DFT results

Task: estimate the RPBE result for grain-boundary diffusion of Cu along the Σ11 (113)[1-10] symmetric tilt boundary of fcc Ir (remark: the same calculation in r2SCAN missed its lab check).
Answer: migration barrier of the pair of substitutional Cu and a vacancy on Ir sites (along [1-10]) 1.23 eV and migration barrier of the pair of substitutional Cu and a vacancy on Ir sites (along [33-2]) 2.25 eV